Computed values

When a film, in (110) orientation, of HfMn₃Ta₂ (t ≈ 9 Å, outermost Mn atoms replaced with Fe) is calculated with DFT-PBEsol, the mean nearest-neighbour distance is 2.523 Å, the thickness t measured between outermost atomic centres is 6.757 Å and the nearest-neighbor distance between a substituted site and the rest of the film is 2.449 Å.

When the (010) facet of ordered PbS₀.₇₅Se₀.₂₅ (Pmmn) (film 9.0 angstroms in thickness) is calculated with DFT-HSE06, the mean nearest-neighbour distance is 2.848 Å, the separation of the film's two opposite outermost atomic planes is 6.028 Å and the minimum interatomic distance is 2.794 Å.

We ran DFT-PBEsol on a film, in (001) orientation, of Lu₂O₅Zr (around 11 Å in thickness, indices relative to the ordered structure's axes, outermost Lu exchanged for Y) and found that its mean nearest-neighbour distance is 2.070 Å, its thickness t measured between outermost atomic centres is 8.849 Å and its nearest-neighbor distance between a substituted site and the rest of the film is 2.029 Å.

When the (10-10) facet of AsFrSn (P6₃mc) (film 11.0 angstroms in thickness) is calculated with DFT-r2SCAN, the mean nearest-neighbour distance is 3.008 Å, the separation of the film's two opposite outermost atomic planes is 10.55 Å and the minimum interatomic distance is 2.667 Å.

We ran DFT-r2SCAN on the (100) facet of As₃CuGe₂ (Imm2) (film 7.9 angstroms in thickness) and found that its mean nearest-neighbour distance is 2.393 Å, its separation of the film's two opposite outermost atomic planes is 6.773 Å and its minimum interatomic distance is 2.328 Å.

When a sheet of MnTe2 (P-3m1) (3 layers) is calculated with rVV10, the mean nearest-neighbour distance is 2.723 Å, the thickness t measured between outermost atomic centres is 15.38 Å and the mean interlayer d-spacing is 6.142 Å.

When the (010) surface of Hf4Zr2CN5 (C2/m) (4.8 Å film) is calculated with DFT-r2SCAN, the mean nearest-neighbour distance is 2.219 Å, the separation of the film's two opposite outermost atomic planes is 3.098 Å and the minimum interatomic distance is 2.194 Å.

When the (10-10) surface of Nb3W2Mo4 (P-3m1) (7.8 Å film) is calculated with DFT-r2SCAN, the mean nearest-neighbour distance is 2.615 Å, the separation of the film's two opposite outermost atomic planes is 6.356 Å and the minimum interatomic distance is 2.483 Å.

We ran DFT-r2SCAN on the (11-20) facet of lithium azide (R-3m) (film 6.5 angstroms in thickness) and found that its mean nearest-neighbour distance is 1.394 Å, its separation of the film's two opposite outermost atomic planes is 5.135 Å and its minimum interatomic distance is 1.175 Å.

We ran DFT-PBEsol on a film, in (110) orientation, of LaNi₃Zn₂ (around 12 Å in thickness, indices relative to the ordered structure's axes, outermost Ni exchanged for Cu) and found that its mean nearest-neighbour distance is 2.481 Å, its thickness t measured between outermost atomic centres is 11.77 Å and its nearest-neighbor distance between a substituted site and the rest of the film is 2.367 Å.

When the (10-10) facet of Al₃CuSi₂Y₃ (P-62m) (film 11.9 angstroms in thickness) is calculated with DFT-r2SCAN, the mean nearest-neighbour distance is 2.684 Å, the separation of the film's two opposite outermost atomic planes is 10.76 Å and the minimum interatomic distance is 2.592 Å.

We ran DFT-PBEsol on the (010) surface of In4GaP4As (Imm2) (8.2 Å film) and found that its mean nearest-neighbour distance is 2.483 Å, its separation of the film's two opposite outermost atomic planes is 6.876 Å and its minimum interatomic distance is 2.335 Å.

When the (001) facet of Al₃LaO₆ (C2/c) (film 10.9 angstroms in thickness) is calculated with DFT-HSE06, the mean nearest-neighbour distance is 1.778 Å, the separation of the film's two opposite outermost atomic planes is 11.36 Å and the minimum interatomic distance is 1.657 Å.

We ran DFT-HSE06 on the (11-20) surface of ilmenite NiTiO3 (R-3) (7.5 Å film) (remark: not the ground state) and found that its mean nearest-neighbour distance is 1.873 Å, its separation of the film's two opposite outermost atomic planes is 6.913 Å and its minimum interatomic distance is 1.717 Å.

We ran DFT-r2SCAN on the (100) facet of Al₄CoGe₂Sc₂ (I4/mmm) (film 8.0 angstroms in thickness) and found that its mean nearest-neighbour distance is 2.530 Å, its separation of the film's two opposite outermost atomic planes is 6.322 Å and its minimum interatomic distance is 2.327 Å.

When the (11-20) facet of AlC₂GeNb₄ (P-6m2) (film 6.3 angstroms in thickness) is calculated with DFT-r2SCAN, the mean nearest-neighbour distance is 2.246 Å, the separation of the film's two opposite outermost atomic planes is 5.125 Å and the minimum interatomic distance is 2.059 Å.

When the (100) facet of CoSc₅ (C2/m) (film 20.3 angstroms in thickness) is calculated with DFT-r2SCAN, the mean nearest-neighbour distance is 2.754 Å, the separation of the film's two opposite outermost atomic planes is 18.55 Å and the minimum interatomic distance is 2.578 Å.

When the (10-10) facet of AlCo₃Zr₂ (P6₃/mmc) (film 4.4 angstroms in thickness) is calculated with DFT-r2SCAN, the mean nearest-neighbour distance is 2.451 Å, the separation of the film's two opposite outermost atomic planes is 3.421 Å and the minimum interatomic distance is 2.275 Å.

When the (001) facet of AgW₆ (C2/m) (film 10.5 angstroms in thickness) is calculated with DFT-r2SCAN, the mean nearest-neighbour distance is 2.602 Å, the separation of the film's two opposite outermost atomic planes is 9.584 Å and the minimum interatomic distance is 2.415 Å.

When the (110) facet of Co₃MoTi₄ (P4/mmm) (film 8.5 angstroms in thickness) is calculated with DFT-r2SCAN, the mean nearest-neighbour distance is 2.470 Å, the separation of the film's two opposite outermost atomic planes is 6.730 Å and the minimum interatomic distance is 2.345 Å.

When a film, in (11-20) orientation, of Au₂Ga₂ScY (t ≈ 9 Å, outermost Au atoms replaced with Cu) is calculated with DFT-PBEsol, the mean nearest-neighbour distance is 2.613 Å, the thickness t measured between outermost atomic centres is 6.810 Å and the nearest-neighbor distance between a substituted site and the rest of the film is 2.425 Å.

We ran DFT-r2SCAN on the (010) surface of Sr3As2 (Immm) (11.9 Å film) and found that its mean nearest-neighbour distance is 3.059 Å, its separation of the film's two opposite outermost atomic planes is 9.438 Å and its minimum interatomic distance is 2.966 Å.

When the (010) surface of BaCu2Se2 (Pnma) (8.3 Å film) is calculated with DFT-HSE06, the mean nearest-neighbour distance is 2.582 Å, the separation of the film's two opposite outermost atomic planes is 6.805 Å and the minimum interatomic distance is 2.418 Å.

When the (001) facet of Ag₄Au₄Pt (I4/mmm) (film 6.2 angstroms in thickness) is calculated with DFT-r2SCAN, the mean nearest-neighbour distance is 2.833 Å, the separation of the film's two opposite outermost atomic planes is 4.143 Å and the minimum interatomic distance is 2.804 Å.